HSE06+D3(BJ) predicts that a sheet of CdI2-type MgI2 [P-3m1] (2 layers) has a calculated energy band gap of 4.6 eV.